Q: What does rev-vdW-DF2 give for atomic H adsorbed on Si-terminated MnP-type RhSi(011) (axes b < a < c)?
A: The d(H_ads–Si_surf), shortest is 1.50 Å.

Task: estimate the rev-vdW-DF2 result for atomic H adsorbed on Si-terminated tetragonal MoSi2(112) precovered with 9.7 N per nm² (1.24 nm² cell) (remark: the surface itself rearranges; the layer rearranges into a lower form than its reference; may include a further rebuilding of the surface).
Answer: d(H_ads–Si_surf), shortest 1.49 Å

Q: What does rev-vdW-DF2 give for atomic H adsorbed on Ni/Si-terminated NiSi(111) precovered with 10.4 Si per nm² (1.16 nm² cell)?
A: The d(H_ads–Si_surf), shortest is 1.50 Å.

Task: estimate the rev-vdW-DF2 result for atomic H adsorbed on Si-terminated C54-TiSi2(111) precovered with 10.3 Cl per nm² (1.36 nm² cell) (remark: the surface itself rearranges; the layer rearranges into a lower form than its reference; an adsorbed state may be short-lived; the layer has a lower arrangement that the search missed; may include a further rebuilding of the surface).
Answer: d(H_ads–Si_surf), shortest 1.60 Å